r2SCAN meta-GGA predicts that Al2AgLiSe4 (space group I-42m, #121) has an average electron effective mass of 0.22 m₀.
r2SCAN+D3(BJ)-ATM predicts that AlScY2O6 (space group C2/m, #12) has an average electron effective mass of 0.98 m₀.
rVV10 gives HPbSeCl (space group C2/m, #12) an average electron effective mass of 0.83 m₀.
TASK predicts that ordered CdSnP1.5Sb0.5 (space group C2, #5) has an average electron effective mass of 0.08 m₀.
optB88-vdW predicts that AlInZnTe4 (space group I-4, #82) (remark: doubtful) has an average electron effective mass of 0.14 m₀.
DFT (PBEsol) gives ordered LaAl0.75Ga0.25O3 (space group P-1, #2) an average electron effective mass of 0.90 m₀.
MGGAC predicts that SnSc2CaO6 (space group R3, #146) has an average electron effective mass of 0.57 m₀.
DFT-LDA gives HfSnO3 (space group R3m, #160) an average electron effective mass of 0.41 m₀.
r2SCAN meta-GGA predicts that Zn4Mg3Te7 (space group R3m, #160) has an average electron effective mass of 0.15 m₀.
GAM predicts that Tl2MgBaCl6 (space group R-3, #148) (remark: doubtful) has an average electron effective mass of 0.78 m₀.
r2SCAN meta-GGA predicts that ordered Ba2Sn0.5Si0.5S4 (space group Pm, #6) has an average electron effective mass of 0.77 m₀.
TASK gives PbMg2SiP4 (space group I-4, #82) an average electron effective mass of 0.37 m₀.
DFT-LDA gives Li2TlGaTe4 (space group I-4) (remark: doubtful) an average electron effective mass of 0.18 m₀.
r2SCAN meta-GGA gives ordered CsSnBr2.5Cl0.5 (space group Pmc21, #26) an average electron effective mass of 0.65 m₀.
r2SCAN meta-GGA predicts that GaRhNbLi (space group F-43m, #216) has an average electron effective mass of 0.29 m₀.
r2SCAN meta-GGA gives In4AlGaP2As4 (space group Cm) an average electron effective mass of 0.06 m₀.
r2SCAN+D3(BJ) predicts that ordered Sb2Te0.5Se2.5 (space group Cm, #8) (remark: doubtful: the gap is so narrow that the bands may be inverted) has an average electron effective mass of 0.38 m₀.
mTASK gives InAl2As2Bi (space group P3m1, #156) an average electron effective mass of 0.08 m₀.
DFT (PBEsol) predicts that Hf2Ga2O7 (space group C2/m, #12) has an average electron effective mass of 0.41 m₀.
r2SCAN+D3(BJ)-ATM predicts that Cu2In2SeSTe2 (space group C2) (remark: doubtful: the gap is so narrow that the bands may be inverted) has an average electron effective mass of 0.05 m₀.
mBJ gives CdHg3Se2Te2 (space group Cmm2) an average electron effective mass of 0.04 m₀.
HSE06 hybrid DFT gives Ca3Sn2PbS6 (space group C2/m) (remark: doubtful: the gap is so narrow that the bands may be inverted) an average electron effective mass of 0.08 m₀.
OFR2 gives MgCdVO4 (space group Cm) (remark: doubtful) an average electron effective mass of 1.51 m₀.
DFT-LDA gives HfSi2S6 (space group P-31m, #162) an average electron effective mass of 0.50 m₀.
optB86b-vdW gives ordered Mg0.25Cd0.5Zn0.25O (space group R3m, #160) (remark: doubtful: the gap is so narrow that the bands may be inverted) an average electron effective mass of 0.11 m₀.
AM05 predicts that Sb2OSeS (space group P1, #1) has an average electron effective mass of 0.24 m₀.
r2SCAN+D3(BJ) gives In2MgS4 (space group I-42m, #121) an average electron effective mass of 0.23 m₀.
r2SCAN meta-GGA gives ordered In0.2Ga0.8As0.8Sb0.2 (space group Cm, #8) an average electron effective mass of 0.03 m₀.
HISS predicts that Hg3Cd3Se5Te (space group P3m1, #156) has an average electron effective mass of 0.06 m₀.
vdW-DF gives MgAgInTe3 (space group Cm) (remark: doubtful: the gap is so narrow that the bands may be inverted) an average electron effective mass of 0.07 m₀.
DFT (PBEsol) predicts that PtNiO3 (space group R-3, #148) (remark: doubtful) has an average electron effective mass of 2.73 m₀.
r2SCAN+rVV10 predicts that ordered Mg0.25Zn0.75S0.75Te0.25 (space group P3m1, #156) has an average electron effective mass of 0.20 m₀.